First-principles data

PBEsol run on Ca2AuSn [P4/mmm] finished: formation energy = -0.74 eV/atom